DFT (r2SCAN) predicts that Pd2PtGa8 (space group C2/m) has a density of states at the Fermi level of 0.22 per eV per atom. DFT (r2SCAN) gives Li2DyIO6 (space group R-3) a splitting of the top two valence bands of 0.00 eV. r2SCAN+U shifted to the HSE06 gap gives Li2Cr3WO8 (space group Cc, #9) a calculated absorption threshold measured from the band-gap energy of 0.29 eV, a direct optical absorption onset E_onset at 10 μm⁻¹ of 3.00 eV, a direct optical absorption coefficient α at λ = 589 nm of 1.9 per μm and an ideal solar cell efficiency for a 0.5 μm thick absorber with direct absorption only of 23.0 %. r2SCAN+U predicts that BiMn2InO6 (space group R3, #146) has a hole effective mass in the ab plane of 0.70 mₑ and an effective hole mass along the crystallographic c axis of 1.0 mₑ. DFT (r2SCAN) predicts that BaCaGaGe (space group Amm2, #38) has a bare Drude plasma energy of 2.16 eV, a minimum Drude plasma frequency over polarization directions of 0.74 eV, a lowest-energy plasmon of 11.19 eV, a fraction of incident sunlight absorbed by an opaque specimen of 56 %, a luminous transmittance T_lum for a 10 nm thin film of 30 % and a spectral width of the indefinite-permittivity range of 0.28 eV. r2SCAN+rVV10 predicts that CdGaSbTe (space group R3m, #160) has an avg. Bader vol. (Cd) of 24.6 Å^3, an avg. Bader vol. (Ga) of 20.8 Å^3, an avg. Bader vol. (Sb) of 39.1 Å^3 and an avg. Bader vol. (Te) of 40.7 Å^3. DFT (r2SCAN) predicts that Mg2PdO4 (space group Cmmm, #65) has a single-crystal elastic constant C44 of 75.7 GPa, a single-crystal elastic constant C55 of 64.6 GPa and a single-crystal elastic constant C66 of 65.6 GPa. DFT (r2SCAN) gives Ag12GaSn3 (space group P4/mmm, #123) a single-crystal elastic constant C11 of 107 GPa, a single-crystal elastic constant C12 of 80.3 GPa, a single-crystal elastic constant C13 of 82.7 GPa, a single-crystal elastic constant C33 of 106 GPa, a single-crystal elastic constant C44 of 30.7 GPa and a single-crystal elastic constant C66 of 30.3 GPa. DFT (r2SCAN) predicts that ZrNi4Al2 (space group P21/m, #11) has a plasma frequency ωp of 3.28 eV, a root-mean-square Fermi velocity of 3.22 ×10⁵ m/s, a ρλ of 15.5 ×10⁻¹⁶ Ω m², a minimum plasma frequency of 2.49 eV, a highest plasma frequency ωp in any direction of 4.14 eV and a product of bulk resistivity and mean free path (ρ0λ) along the optimal axis of 10.2 ×10⁻¹⁶ Ω m². r2SCAN shifted to the HSE06 gap predicts that Zn2Sn3O8 (space group C2/m) has a direct optical absorption onset E_onset at 1 μm⁻¹ of 3.31 eV, a calculated absorption threshold measured from the band-gap energy of 0.18 eV, a direct optical absorption onset E_onset at 10 μm⁻¹ of 4.47 eV, a direct optical absorption coefficient α at λ = 589 nm of 0.00 per μm and an ideal solar cell efficiency for a 0.5 μm thick absorber with direct absorption only of 2.0 %. DFT (r2SCAN) gives Sc5ZrNi6 (space group Cmmm, #65) (remark: metallic, and in good metals electrons carry most of the heat) a B/G ratio of 2.45, a longitudinal wave velocity of 5.62 km s⁻¹, a transverse sound velocity of 2.89 km s⁻¹, a Debye sound velocity vD of 3.24 km s⁻¹, a Debye temperature θD of 385 K and a minimum lattice thermal conductivity of 1.0 W/(m K). DFT (r2SCAN) predicts that YV6Sn4 (space group R-3m, #166) has a DOS at EF with SOC of 0.41 per eV per atom.